Computed values

Zn3Se2S [Cc], Vac_Se center, lattice site 4a (0.38 0.25 0.63), growth environment most favourable for its incorporation | r2SCAN with HSE06 band edges (remark: further charges may be stable) | formation energy at the VBM for charge state +2: -0.60 eV | formation energy at the VBM for charge state +1: 1.25 eV | formation energy at the VBM for charge state 0: 2.23 eV
aragonite calcium carbonate [Pnma], Ca_i center, at the defect's most favorable μ limit | r2SCAN with HSE06 band edges (remark: further charges may be stable) | formation energy at the VBM for charge state +2: -2.48 eV | formation energy at the VBM for charge state +1: 2.16 eV | formation energy at the VBM for charge state 0: 5.19 eV